tetragonal Ra2HfWO6 in I4/mmm
functional: r2SCAN+U
formation energy: -3.08 eV/atom

cubic Cs2SbCl6 in Fm-3m
functional: PBE
formation energy: -1.43 eV/atom